Computed values

crystal & symmetry & system & method & ionization energy [eV] \\
\hline
Ba$_2$MgSeO$_6$ & Fm$\bar{3}$m, cubic & (1 1 0) slab, 5.6 Å thick film & r2SCAN+D4 & 5.5 \\
Mg$_2$TaN$_3$ & C2/c, monoclinic & (1 1 0) slab, 5.0 Å thick film & BLYP & 4.3 \\
HgZn$_4$S$_2$Te$_3$ & Cm, monoclinic & (0 1 0) slab, 6.2 Å thick film & HISS+SOC & 6.1 \\
CaSnN2 & R-3m & (10-10) surface, 9.5 Å film & r2SCAN meta-GGA & 4.7 \\
Ca$_4$AuAgN$_2$ & Amm2, orthorhombic & (0 1 0) slab, 7.0 Å thick film & r2SCAN+D3(BJ)-ATM & 3.2 \\